DFT results

Within RPA@r2SCAN, aluminum niobate (space group #119) (initial space group Imm2) is found to have a relative total energy (I-4m2 phase taken as zero) of -0.17 meV atom⁻¹.